Calculated properties

DFT (r2SCAN) predicts that an O atom (neighbours Ga at 1.93 Å (which has 4 O), Zn at 1.93 Å (4 O), In at 2.10 Å (5 O), Zn at 2.34 Å (5 O); H at 2.04 Å; 1.78 Å from the defect) at an O vacancy holding one H (charge -1; as H on metal; the missing O was bonded to 1 In, 1 Ga and 2 Zn; nearest metals Ga at 1.2 Å, Ga at 1.7 Å, Ga at 2.8 Å, Zn at 3.0 Å and In at 3.3 Å) in amorphous phase of InGaZnO4 (3 K/ps quench) (remark: not checked against measurements; a learned potential made the glass; it may ionize in a larger cell; metals trap two of the electrons, and in HSE06 such forms are almost never as stable as charge +1; without the cell's charged background, about 0.2 eV higher per unit of positive charge; with the core hole its sign may differ) has an initial-state O 1s binding-energy shift (relative to its element's mean in the defect-free film) of -0.45 eV and an initial-state O 1s binding-energy shift (relative to the same atom without the defect) of -0.82 eV.